Calculated properties

Formula, Symmetry, Case, Method, Remark, Result
orthorhombic tin monoselenide, "Pnma, No. 62", temp. 300 K, r²SCAN+rVV10, -, median speed (heat carriers along the best direction) 1.2 km/s; median lifetime (heat carriers along the best direction) 9.2 ps
Ba₃Pb₂(BO₃)₃Cl, "C222₁, No. 20", -, r2SCAN, signs depend on the cell's orientation, Pockels coefficient (r52) -0.96 pm/V; Pockels coefficient (r41) 0.46 pm/V; Pockels coefficient (r63) -0.20 pm/V
ScNbIr₂Sb₂, "Pmn2₁, No. 31", -, r2SCAN, -, strongest infrared line 223 cm-1; strongest infrared line's intensity 324 km/mol; total infrared intensity 1916 km/mol; highest polar longitudinal frequency 275 cm-1
Y₃Pd₂Si₃, "Cmcm, No. 63", -, r2SCAN, -, zero point swelling 0.46 % of volume; volume at 300 K 19.89 Å³/atom; density at 300 K 5.89 g/cm³; static bulk modulus 102 GPa; bulk modulus at 0 K 100 GPa; bulk modulus at 300 K 96 GPa
C54 RuAl₂, -, hole transport, r²SCAN + spin-orbit coupling, "The undoped crystal's own electrons and holes change the coefficient by 10 μV/K or more up to 10¹⁸ per cm³ at 300 K, up to 10¹⁹ at 600 K and up to 10¹⁹ at 900 K, and the second set's often at heavier doping and lower temperature too. Those values hang on the gap, and on giving electrons and holes the same relaxation time. HSE06 gives these bands a gap of 0.58 eV", "highest power factor over relaxation time (with a coefficient of at least 100 microvolt per K, 900 K) 10 ×10¹⁰ W/(m K² s)"
Co3Pt5, P4/mmm, -, PBEsol, -, resistivity at 300 K 4.5 μΩ cm
Cd5OS4, I-4m2, -, r2SCAN, -, strongest Raman line 298 cm-1; strongest Raman line percent of area 39; strongest Raman line efficiency 360 ×10⁻⁹ per cm per sr; total Raman efficiency 930 ×10⁻⁹ per cm per sr; mean electronic permittivity 5.72
Ba2LuFeO6, Fm-3m, -, r²SCAN+U, without LO-TO splitting, highest zone-center phonon frequency 660 cm⁻¹
SrPuO₄, "C2/m, No. 12", -, r2SCAN, "may be too low, without LO-TO splitting", highest phonon frequency 738 cm-1
strontium fluorosilicate, "R-3m, No. 166", -, r2SCAN, has imaginary modes, highest phonon frequency 840 cm-1; highest longitudinal phonon frequency at gamma 840 cm-1
IrAsP, "P2₁/c, No. 14", -, r2SCAN, -, band gap's slope at 300 K (by thermal expansion) -0.05 meV/K; band gap's zero point shift (by thermal expansion) -4 meV; band gap's shift at 300 K (by thermal expansion) -15 meV
MgSnO3, R3c, -, r2SCAN, -, largest shear thickness coupling k2 0.2 %; largest clamped film e31f 0.29 C/m²; largest harvesting figure 0.8 GPa
lutetium orthovanadate, "Cmcm, No. 63", hole transport, r²SCAN + spin-orbit coupling, -, Seebeck coefficient at 900 K (doping 1e+18 per cm³) 835 μV/K; Seebeck coefficient at 900 K (doping 1e+19 per cm³) 637 μV/K; Seebeck coefficient at 900 K (doping 1e+20 per cm³) 438 μV/K; Seebeck coefficient at 900 K (doping 1e+21 per cm³) 240 μV/K
Al2BiAs, I-42d, electrons, r²SCAN + spin-orbit coupling, "The undoped crystal's own electrons and holes change the coefficient by 10 μV/K or more up to 10¹⁸ per cm³ at 900 K, and the second set's often at heavier doping and lower temperature too. Those values hang on the gap, and on giving electrons and holes the same relaxation time. r2SCAN usually makes a gap too narrow. HSE06 gives these bands a gap of 1.08 eV", Seebeck coefficient at 600 K (doping 1e+18 per cm³) -538 μV/K; Seebeck coefficient at 600 K (doping 1e+19 per cm³) -347 μV/K; Seebeck coefficient at 600 K (doping 1e+20 per cm³) -178 μV/K; Seebeck coefficient at 600 K (doping 1e+21 per cm³) -79 μV/K
Ag₃NbTe₂Se₂, "Cmm2, No. 35", temp. 600 K, r²SCAN+rVV10, -, median free path (heat carriers) 31 nm; median speed (heat carriers) 1.2 km/s; median lifetime (heat carriers) 20 ps
Zn2SiO4-V, Imma, -, r2SCAN, -, mean on site force constant (Zn) 147 N/m; mean on site force constant (Si) 661 N/m; mean on site force constant (O) 266 N/m